DFT results

We ran r²SCAN on hcp Ru(0001) with one adsorbed S atom per cell (101 Å² surface cell) (remark: not checked against measurements) and found that its k∥-conserving fraction of electron reflection is 0.70 and its share of reflected electrons that change band is 0.27. We ran GGA-PBEsol on wurtzite GaN with Zn on 4.17% of the cation sites and Hf on 4.17% of the cation sites (stress-free, one quasi-random Ga44Zn2Hf2N48 cell, single domain) (remark: not checked against measurements) and found that its piezoelectric stress coefficient e$_{33}$ is 0.84 C m⁻², its piezoelectric stress coefficient e$_{31}$ is -0.44 C m⁻², its piezoelectric stress coefficient e$_{15}$ is -0.29 C m⁻² and its effective thin-film piezoelectric coefficient e$_{31}$,f is -0.67 C m⁻². When the band of the bend of OH bonded to Ge (mixed with the rock of CH3 bonded to N; one mode per cell) at the reacting site after the step O-H* + Hf(NMe2)4 → O-Hf(NMe2)3* + HNMe2 on Ge(100)-(2×1), with one OH and one H on each dimer, and every OH on the same side of the row (1.3 nm² cell) is calculated with rev-vdW-DF2 (remark: not checked against measurements; the product may have lower forms), the surface-normal component of the infrared intensity per cell is 17 km/mol. We ran RPBE on r2SCAN geometries on interstitially incorporated Sb in amorphous TaN (largest interstitial voids as initial sites, relaxed, arithmetic mean over sites) (remark: not checked against measurements; a learned potential made the glass) and found that its solution energy with respect to elemental bulk Sb is 1.97 eV. We ran RPBE on cubic ruthenium aluminide (Pm$\bar{3}$m) (tensile loading in the [221] direction, uniaxial stress state) (remark: not checked against measurements; in r2SCAN an instability sets in before the peak) and found that its engineering tensile strain at peak stress is 17.5 %. We ran GGA-PBEsol on Be-doped wurtzite Al$_{0.75}$Sc$_{0.25}$N with 18.8% cation substitution and compensating N vacancies on 6.25% of N sites (zero pressure, one Al$_{27}$Sc$_{12}$Be$_{9}$N$_{45}$ SQS) (remark: the same calculation in r2SCAN+rVV10 missed its lab check) and found that its square of the thickness-mode electromechanical coupling factor k$_{t}$ is 25.7 %. When the reaction MoCl5 → MoCl5* (in which the surface's Si-Si bond parts) on Si(100)-(2×1), with one H on each dimer atom (1.18 nm² cell) is calculated with r2SCAN+rVV10 (remark: not checked against measurements; other bonds change too), the E(adsorbed products) − E(separated reactants) is -0.41 eV. We ran r²SCAN on a Zn atom (bonded to 5 O; 3.59 Å from the defect) at an O vacancy holding one H (charge +1; as H on metal; the missing O was bonded to 1 In, 2 Ga and 1 Zn; nearest metals Ga at 1.8 Å, Ga at 2.1 Å, In at 2.2 Å, Zn at 2.4 Å and Zn at 3.6 Å) in a-InGaZnO (In:Ga:Zn = 1:2:1) (remark: not checked against measurements; a learned potential made the glass; without the cell's charged background, about 0.2 eV higher per unit of positive charge; with the core hole its sign may differ) and found that its ΔE$_{B}$(Zn 1s, initial state) with respect to the pristine-film Zn average is -0.11 eV and its initial-state Zn 1s core-level shift (CLS) from the same atom's binding energy in the pristine structure is 0.02 eV. When an In atom (bonded to 5 O; 3.50 Å from the defect) at interstitial H (charge -1; as H on metal; nearest metals In at 1.8 Å, Ga at 2.8 Å, In at 3.1 Å, In at 3.1 Å and Zn at 3.2 Å) in amorphous InGaZnO4 of low density (4.75 g/cm³) is calculated with HSE06 on r2SCAN geometries (remark: such values missed their lab check, which had only other elements; a learned potential made the glass; usually not the lowest form at this charge), the ¹¹⁵In NMR quadrupolar coupling parameter C_Q is 274 MHz. We ran r²SCAN on a suspended 1.04 nm diameter [100]-oriented nanowire of cubic cobalt disilicide (Fm$\bar{3}$m) (periodic Co$_{12}$Si$_{24}$ cell of 36 atoms, current parallel to the wire, at 300 K) (remark: not checked against measurements; magnetic here, unlike the bulk, perhaps spuriously) and found that its G$_{ball}$ is 3.32 G₀, its area-specific ballistic conductance G$_{bal}$/A is 0.304 ×10¹⁵ S/m², its area-normalized ballistic conductance relative to bulk is 0.383, its bulk-normalized conductivity (CRTA, same τ as bulk) is 0.217 and its majority-spin fraction of the ballistic conductance is 49 %. When the etch step (*O)2ZrF2 + HF(g) + H2O(g) → (*O)ZrF3···*OH + H2O(g) (HF adding across the Zr-O back bond, with H2O as the proton's relay; once the site has reacted with 1 HF; Zr in place of the reacting Si atom; the site also has a dative bond to *OH) on α-cristobalite SiO2(101) with 4.9 single silanols per nm² (1.63 nm² cell) is calculated with rev-vdW-DF2//r2SCAN+rVV10 (remark: not checked against measurements; the product is barely a minimum), the ΔE (separated reactants → adsorbed products) is -1.48 eV and the energy required to desorb the volatile reaction product is 0.82 eV. We ran HSE06-D3(BJ)//r2SCAN+rVV10 on the reaction [C6H13S]* + HfCp(NMe2)3 → NMe2* + [C6H13S]Hf(C5H5)(NMe2)2 (HfCp(NMe2)3 = (cyclopentadienyl)tris(dimethylamido)hafnium) at a full inhibitor layer of hexanethiol (bound by HexSH + OH* → C6H13S* + H2O; 4.2 per nm²) on a-HfO$_{2}$ (6.7 OH/nm²) (1.19 nm² supercell) (remark: not checked against measurements; a higher saddle may lie on the way; from a constrained structure, not a true saddle; one patch of a glass that a learned potential made) and found that its TS energy relative to separated reactants is 2.19 eV and its transition-state energy relative to the adsorbed state is 2.91 eV. When wurtzite-type Al$_{0.67}$Sc$_{0.33}$N with gallium substituted on 8.33% of the cation sites (single-domain (0001) epitaxial film, -1% biaxial strain, alloy modeled by one Al$_{28}$Sc$_{16}$Ga$_{4}$N$_{48}$ SQS) is calculated with r2SCAN+rVV10 (remark: not checked against measurements), the piezoelectric stress coefficient e$_{33}$ is 2.09 C m⁻², the piezoelectric stress coefficient e$_{31}$ is -0.75 C m⁻², the piezoelectric stress coefficient e$_{15}$ is -0.32 C m⁻² and the effective thin-film piezoelectric coefficient e$_{31}$,f is -1.94 C m⁻². We ran HSE on F on the O site complexed with a Zn vacancy defect in zinc oxide (charge +1, spin 1, about Cs symmetry, nucleus: O with 4 Zn at 1.95 to 1.98 Å, 3.02 Å from the atom with the most spin, mean of 2 alike) and found that its smallest-magnitude principal value of the ¹⁷O hyperfine tensor is 1.04 MHz, its oxygen-17 hyperfine interaction tensor eigenvalue with the middle absolute value is 1.10 MHz, its ¹⁷O principal hyperfine coupling constant (largest in magnitude) is -7.79 MHz and its A$_{iso}$^core(¹⁷O) is 2.46 MHz. When an O atom (bonded to 1 In, 1 Ga and 1 Zn; 3.19 Å from the defect) at an O vacancy (charge 0; the missing O was bonded to 1 In and 2 Ga; nearest metals Ga at 1.5 Å, Ga at 1.6 Å, In at 2.7 Å, Zn at 3.3 Å and In at 3.5 Å) in a-InGaZnO (In:Ga:Zn = 1:3:2) is calculated with r²SCAN (remark: such values missed their lab check; a learned potential made the glass), the ¹⁷O quadrupolar coupling constant C_Q is 5.43 MHz and the asymmetry parameter of the nuclear quadrupole interaction is 0.23. When HF-assisted hydrolysis of the Si–F bond in Si(OSiH$_{3}$)(OH)$_{2}$–F (a cluster model of fluorinated SiO$_{2}$) in aqueous solution (with 3 extra explicit water molecules and 1 M etchant, via an associative route) is calculated with ωB97M-V/C-PCM//B3LYP-D4 (remark: this method missed its lab check), the Gibbs free energy of the reactant complex relative to the separated reactants at 25 °C is 23.5 kJ mol⁻¹, the Gibbs energy of activation for TS1 measured from the separated reactants (Si-O formation and H transfer, 25 °C) is 73.8 kJ mol⁻¹, the G(adduct intermediate) − G(separated reactants) at 25 °C is 60.6 kJ mol⁻¹, the relative Gibbs energy of TS2 (Si-F cleavage and H transfer, 25 °C, separated reactants = 0) is 87.3 kJ mol⁻¹ and the ΔG(separated reactants → product complex) at 25 °C is 50.5 kJ mol⁻¹. We ran scalar-relativistic CCSD(T) on a two-atom system of uncharged Ga and Ta in free space (different orbitals for different spins, lowest state found) (remark: less sure, as one determinant describes the pair poorly; unlike r2SCAN's) and found that its net number of unpaired electrons at 1.8 Å is 0.00. When the reaction [C5H7O2]* + HfCp(NMe2)3 → NMe2* + [C5H7O2]Hf(C5H5)(NMe2)2 (HfCp(NMe2)3 = (cyclopentadienyl)tris(dimethylamido)hafnium) at a full inhibitor layer of acetylacetone (enol) (bound by Hacac + NH2* → C5H7O2* + NH3; 3.4 per nm²), less one molecule per cell, on a-Si$_{3}$N$_{4}$ with 4.3 NH$_{2}$/nm² and 4.3 NH/nm² (1.16 nm² supercell) is calculated with optB88-vdW//r2SCAN+rVV10 (remark: not checked against measurements; from a constrained structure, not a true saddle; its edge-sharing tetrahedra may be unusually reactive; one patch of a glass that a learned potential made; the slab has a lower form), the TS energy relative to separated reactants is 3.26 eV and the transition-state energy relative to the adsorbed state is 4.42 eV. When Cd on the In site in bixbyite indium oxide (Ia$\bar{3}$) (charge -1, on the In site with 6 O at 2.13 to 2.23 Å, atom: In with 6 O at 2.14 to 2.20 Å, 3.4 Å from the defect) is calculated with HSE06 ΔSCF on r2SCAN geometries (remark: such values missed their lab check, which had only other elements), the In 3d BE shift referenced to the same crystallographic site in the pristine host is -0.44 eV and the In 3d core-level binding energy shift relative to the average over In sites in the perfect crystal is -0.48 eV. When the Langmuir–Hinshelwood reaction NH$_{2}$* + O* → NH* + OH* on the Si termination of PtSi(011) (axis convention b < a < c) is calculated with optB88-vdW//rev-vdW-DF2 (remark: the same calculation in rev-vdW-DF2 missed its lab check; the surface itself rearranges), the transition-state energy relative to the separately adsorbed reactants is 0.53 eV. We ran r2SCAN ΔSCF on r2SCAN+rVV10 geometries on a C atom (bonded to F, and to 3 Cu of the surface) of intact adsorbed CF on pristine copper (111) substrate (areal coverage of 1.14 per square nanometer) (remark: not checked against measurements) and found that its C 1s binding energy shift relative to C bonded to 4 H in gas-phase CH$_{4}$, with the work function of the adsorbate-free surface added is -1.41 eV, its initial-state (IS) shift of the C 1s core-electron binding energy from that of C attached to 4 H in gaseous CH$_{4}$, corrected by adding the adsorbate-free surface's work function is 4.36 eV and its core-hole screening part of ΔE$_{B}$(C 1s) relative to C coordinated by 4 H in CH$_{4}$(g), with the adsorbate-free work function Φ added is -5.77 eV. When the transition state of the gas-phase reaction Al(CH3)3 + B(OH)(OSiH3)2 → Al(OB(OSiH3)2)(CH3)2 + CH4 (singlet path; second reactant: a molecular model of boron's hydroxyl; surface modeled: silica) is calculated with ωB97X-D3(BJ), the distance between the H and C atoms of the bond being made is 1.52 angstrom and the Mayer bond order (MBO) of the H–C bond being formed is 0.38. We ran r²SCAN on As on the O site in magnesium oxide and found that its Q$_{Bader}$(As), q = -1 is -2.29 e. We ran r2SCAN+rVV10 on one vanadium atom on an unsupported 1H-MoSe$_{2}$ monolayer with a pair of selenium vacancies stacked directly above one another in the two faces (at the saddle point for penetration through the sheet) and found that its ΔE$_{def}$(sheet) is 4.89 eV.